DFT results

A complex of a substitutional F impurity at the O site and a substitutional C impurity at the Si site (F_O–C_Si) in low quartz (O2Si) (charge 0, C1 symmetry, local vibrational mode: the 4th highest of 4, in a phonon gap) was studied in r²SCAN (remark: may lie within the host's longitudinal optical band), where its modal KE fraction (O neighbour, 1.37 Å from defect C) equals 0.36, its normalised kinetic energy distribution (KED) weight of the Si atom contributing more to the mode out of 2 nearby equals 0.30, its KE(defect C)/KE(mode) equals 0.12, its squared amplitude of the normalized mass-weighted eigenvector on a nearby Si atom (smaller value of 2 such atoms) equals 0.06, its modal KE fraction (O neighbour, 1.35 Å from defect C) equals 0.05 and its modal KE fraction (O neighbour, 1.38 Å from defect C) equals 0.03.

A complex of a substitutional Ga impurity at the Si site and a substitutional F impurity at the C site (Ga_Si–F_C) in 4H-CSi in P63mc (4H polytype, charge 0, Cs symmetry, local vibrational mode: the only one, mainly a stretch of Si-F, in a phonon gap) was studied in r²SCAN, where its KE(defect F)/KE(mode) equals 0.43, its mode KE fraction on one Si (1.65 Å from defect F) equals 0.31 and its angle between the c axis and the displacement of the defect F atom equals 13 deg.

Within r²SCAN, a complex of a substitutional Sr impurity at the Hf site and a substitutional N impurity at the O site (Sr_Hf–N_O) in HfO2 in Pca21 (charge 0, at a 3-fold site of O, C1 symmetry, local vibrational mode: the only one, mainly a stretch of O-N) is found to have a KE(defect N)/KE(mode) of 0.54 and a modal KE fraction (O neighbour, 1.40 Å from defect N) of 0.46.

O on a lattice site (O_Si) in Si-I (charge +1, C2v symmetry, local vibrational mode: the highest of 2, an asymmetric Si-O-Si stretch) was studied in r²SCAN, where its KE(defect O)/KE(mode) equals 0.77, its kinetic energy fraction of the mode localized on the larger contributor of the 2 Si neighbors at 1.71 Å from the defect O equals 0.12, its fraction of the mode's kinetic energy on a Si atom 1.71 Å from the defect's O atom (smaller fraction of 2 such atoms) equals 0.11 and its angle between ⟨110⟩ and the displacement of the defect O atom equals 0 deg.